Computed values

Task: estimate the r²SCAN result for Ta2Pd9Te [P4/mmm, tetragonal].
Answer: DOS at the Fermi level (SOC included) 0.22 per eV per atom

Task: estimate the r²SCAN result for Mg12ZnGa3 [P4/mmm].
Answer: interband imaginary permittivity ε″ at 0.5 eV 98, interband imaginary permittivity ε″ at 0.75 eV 46, interband imaginary permittivity ε″ at 1 eV 40, interband imaginary permittivity ε″ at 1.25 eV 48, interband imaginary permittivity ε″ at 1.5 eV 38 and interband imaginary permittivity ε″ at 2 eV 15

Task: estimate the r²SCAN result for Rh3PdGe4 [Pm, monoclinic].
Answer: calculated E_gap 0.00 eV

Task: estimate the r²SCAN+rVV10 shifted to the HSE06 gap result for KHgF [P4/nmm, tetragonal].
Answer: refractive index in the long-wavelength limit 2.53, electronic dielectric constant 6.39, optical constant n at 589 nm 3.09, birefringence in the long-wavelength limit 0.592, birefringence (λ = 589 nm) 1.176 and direct-transition absorption onset at α = 1 × 10⁴ cm⁻¹ 1.84 eV

Task: estimate the r²SCAN + spin-orbit coupling result for YSi3N5 [P2_12_12_1, orthorhombic].
Answer: valence-band spin splitting 0.00 meV and spin-splitting energy ΔE (CB) 4 meV

Task: estimate the r²SCAN+rVV10 result for Ba2La3S6 [C2/m] (remark: metallic, and in good metals electrons carry most of the heat).
Answer: B/G 1.87, longitudinal wave velocity 4.49 km s⁻¹, v_t 2.51 km s⁻¹, average sound velocity 2.79 km s⁻¹, Debye characteristic temperature 265 K and minimum lattice thermal conductivity 0.54 W/m·K

Task: estimate the r²SCAN result for LuMo2O7F [P2/c, monoclinic].
Answer: formation enthalpy -2.69 eV atom⁻¹

Task: estimate the r²SCAN result for Ca2CoSn8 [P4/mmm].
Answer: D(E_F) 0.32 per eV per atom